Q: What does r2SCAN+rVV10 give for a supported In_6 cluster on bare c-TaN(100) with a distorted substrate (most stable structure located, not reacted with the substrate) (remark: this method missed its lab check; the slab's magnetism may be an artefact; a soft, vacancy-free slab, unlike the real crystal)?
A: The energy gain per atom on clustering of isolated adatoms (positive if clustering is favorable) is 0.29 eV, the detachment energy of one atom to an isolated adatom is 0.51 eV, the cluster binding energy per atom with respect to atoms in vacuum (> 0 if bound) is 2.75 eV, the dissociation energy into adsorbed 4-atom and 2-atom clusters is 0.58 eV and the dissociation energy into adsorbed 3-atom and 3-atom clusters is 0.31 eV.

Task: estimate the PBEsol result for interstitial chromium (Cr_i) in cubic In2O3 (lowest-energy state along the hop path) (remark: depends on the cell's size; a rival form or path lies close; the supercell may bias an open shell's anisotropy; not checked against measurements).
Answer: lowest eigenvalue of the elastic dipole tensor in charge state +3, with the Fermi level at the VBM (positive for lattice expansion) 8.4 eV, intermediate principal double-force moment of the defect (elastic dipole, positive = expansive), charge +3, Fermi level at the top of the valence band 8.4 eV and most positive principal value of the elastic dipole tensor for charge state +3, Fermi level pinned at the VBM (positive for an expansive defect) 14.4 eV

Q: What does r2SCAN ΔSCF on r2SCAN+rVV10 geometries give for a Cl atom (bonded to P and In of the surface) of reacted ClF3 (split into Cl (on In and P), 2 × F (on In) and F (on P)) on bare InP (110) substrate (θ = 0.68 nm⁻²) (remark: not checked against measurements; other products may be lower)?
A: The EB(Cl 2p3/2) − EB(Cl 2p3/2 of Cl bonded to 3 F in gas-phase ClF3) is -7.88 eV, the initial-state Cl 2p3/2 chemical shift referenced to Cl bonded to 3 F atoms in the free ClF3 molecule is -4.97 eV and the Cl 2p3/2 core-level shift minus its initial-state part, relative to Cl bonded to 3 F in gas-phase ClF3 is -2.91 eV.

Q: What does r2SCAN ΔSCF on r2SCAN+rVV10 geometries give for a C atom (in C12H33HfN4, which has no bond to the surface; bonded to 3 H and N; C-N 1.46 Å) of reacted Hf(NEtMe)4 (turned into C12H33HfN4 (with H from the slab, with no bond to the surface)) on Ru(0001), with a full layer of H in fcc hollows (coverage 0.63 per nm²) (remark: not checked against measurements; other products may be lower)?
A: The initial-state part of the C 1s shift (relative to C bonded to 3 H and N in gaseous Hf(NEtMe)4, a mean over 4 such atoms, after adding the adsorbate-free surface's work function) is 1.34 eV.

Q: What does TASK give for an O vacancy with added H near the interface of Hf0.5Zr0.5O2/SiO2 on Si(001) (0.1 Å into the amorphous SiO2 from interface 2, the first interface of SiO2 with Hf0.5Zr0.5O2) (remark: one site in one model; shallow levels aren't counted)?
A: The charge state of lowest formation energy over the whole Si band gap is 1 e.

Task: estimate the r2SCAN result for Br segregated to the coincidence interface between Mo(001) and TiN(001) (one solute atom per 0.79 nm², with TiN strained -0.7% and -0.7% to fit a 8:9 surface-cell match at 45° rotation) (remark: not checked against measurements; an idealized interface, with no sites tried inside the TiN).
Answer: ΔE_seg (free surface) for a solute moving from a bulk Mo substitutional site onto the Mo fracture surface, negative if bound -6.92 eV

Q: What does r2SCAN give for the 14 non-hydroxyl O atoms (those within 4 Å of the defect) at interstitial H (charge +1; as a hydroxyl; nearest metals Zn at 2.3 Å, Ga at 2.3 Å, Zn at 2.8 Å, Ga at 2.9 Å and Ga at 3.0 Å) in amorphous InGaZnO_x (In/Ga/Zn molar ratio 1/3/2) (remark: not checked against measurements; a learned potential made the glass; includes a lasting rearrangement of the glass; without the cell's charged background, about 0.2 eV higher per unit of positive charge)?
A: The mean initial-state O 1s core-level shift (CLS) in binding energy vs. the same atoms without the defect is 0.09 eV.

Q: What does LAK on r2SCAN geometries give for InAlP2 (P-4m2) with Te on 3.12% of the P sites (6.8×10²⁰ cm⁻³) (ordered alloy, periodic array of neutral dopants, at the undoped r2SCAN lattice, no spin-orbit coupling) (remark: the same calculation in HSE06 missed its lab check)?
A: The electron optical mass (pristine host, rigid-band model, same carrier concentration) is 0.462 m_e and the unscreened free-carrier plasma energy from rigid filling of the undoped host's conduction bands to the same electron concentration is 1.43 eV.

Q: What does rev-vdW-DF2 give for an ordered monolayer of the alcohol C10H5F17O (R-OH → RO* + H*, R = 1H,1H,2H,2H-perfluorodecyl, H* on a surface anion) on bare wurtzite ZnO(10-10) (2.98 molecules per nm², 1 per cell) (remark: this kind of calculation missed its lab check; such tilts were far too large; protons moved, so the layer isn't quite the equation's product)?
A: The tilt angle of the tails relative to the surface normal is 43 deg.

Q: What does HSE06 on r2SCAN geometries give for SiGe (F-43m) with 6.25% of the Ge atoms replaced by O (1.5×10²¹ cm⁻³) (ordered alloy, periodic array of neutral dopants, at the undoped r2SCAN lattice, site symmetry mm2, no spin-orbit coupling) (remark: not checked against measurements; the host is distorted throughout the cell)?
A: The computed HOMO–LUMO gap of the doped supercell over the sampled k-points is 0.437 eV.

Q: What does r2SCAN + Landauer transport give for Ti at the Σ17 (410) symmetric tilt grain boundary about [001] in fcc Cu (substituted for Cu, areal solute concentration 3.79 atoms/nm²) (remark: this method missed its lab check on pure metals' clean boundaries; may not be converged)?
A: The ΔRA relative to the clean boundary is 0.288 fΩ m², the Sharvin-corrected specific resistance is 0.417 fΩ m², the mean reflection coefficient for electrons is 32.2 % and the G/A (Landauer) is 0.7706 ×10¹⁵ S/m².

Task: estimate the HISS result for an antimony substitutional on hafnium (Sb_Hf) in HfSiO4 [I41/amd, #141] (μ_tot(q = -3) = 0 μB, μ_tot(q = -4) = 1 μB) (remark: one charge is never the lowest (negative U)).
Answer: mass-weighted atomic displacement between the relaxed -3 and -4 charge states 3.90 amu^½ Å and largest atomic displacement between the -3 and -4 charge states 0.29 Å